## bare Ru(0001), reaction HCOOH → O2CH* + H* (by O-H scission), 1.01 nm² cell, gas at 10 Pa
transition-state theory on optB88-vdW//r2SCAN+rVV10 results
remark: r2SCAN+rVV10 missed its lab check on sticking probabilities; with estimated vibrations
Arrhenius activation energy at 250 °C, relative to the adsorbed state: 0.18 eV
lg(k/s⁻¹) for the reaction starting from the adsorbed state, 250 °C: 11.7
log10 of the reverse rate constant in s⁻¹ at 250 °C: 2.0
lg of the reactive collision probability at the surface at 250 °C: 0.0

## diamond cubic Si in Fd3̄m, no. 227, Yᵢ, charge +2, spin 1/2, about C3v symmetry, nucleus: Si with 4 Si at 2.31 to 2.35 Å, 4.86 Å from the atom with the most spin
r2SCAN on HSE06 geometries results
remark: the isotropic part lacks core polarization
²⁹Si isotropic hf coupling (A_xx + A_yy + A_zz)/3: -13.7 MHz
silicon-29 dipolar hyperfine coupling constant (A∥ − A_iso)/2: 0.11 MHz